DFT results

Calculations on Hf₅TiMo₂N₈ (P2/m) with SOGGA (remark: doubtful: the cell and its end members may not have kept one structure) yield an energy of mixing from Ti3MoN4 and Hf3MoN4 in the R-3m structure of 5.150 meV/atom.